Simulation summary

rhombohedral NbS2 (R-3m, #166) by r2SCAN+rVV10 -> DOS within ~0.2 eV of E_F 0.605 states/eV per atom, Fermi velocity averaged over the Fermi surface 4.467 10⁵ m/s
CrRh8, (100) film, about 8 Å thick ({110} on the underlying cubic axes) by TM -> DOS within ~0.2 eV of E_F 1.210 states/eV per atom
cubic Rh6Mg2C (Fm-3m, #225) by r2SCAN -> DOS within ~0.2 eV of E_F 0.683 states/eV per atom
delta-Pd2Al3 (P-3m1) by r2SCAN+D3(BJ) -> DOS within ~0.2 eV of E_F 0.210 states/eV per atom
tetragonal AuMgBa2 (P4/mmm, #123), (110) slab, t_film = 11.4 Å by SCAN+rVV10 -> DOS within ~0.2 eV of E_F 0.959 states/eV per atom
rhombohedral Ni2Se3 (R-3c, #167), (10-11) slab, t_film = 5.0 Å by LDA -> DOS within ~0.2 eV of E_F 0.774 states/eV per atom
tetragonal ZrScS (P4/nmm, #129), (100) slab, t_film = 7.2 Å by r2SCAN -> DOS within ~0.2 eV of E_F 1.063 states/eV per atom
ScAlGe (I4/mmm), (001) surface, 13.7 Å film by LDA -> DOS within ~0.2 eV of E_F 0.478 states/eV per atom
W2N3 (P63/mmc), sheet, 1 layer by LDA -> DOS within ~0.2 eV of E_F 0.429 states/eV per atom
tetragonal W8Ti (I4/mmm, #139) by PBEsol -> DOS within ~0.2 eV of E_F 0.355 states/eV per atom
rhombohedral GaMo2C (R3m, #160) by N12 -> DOS within ~0.2 eV of E_F 0.537 states/eV per atom, Fermi velocity averaged over the Fermi surface 4.419 10⁵ m/s
cubic NiRuY2 (Fm-3m, #225), (110) slab, t_film = 4.7 Å by PBEsol -> DOS within ~0.2 eV of E_F 0.874 states/eV per atom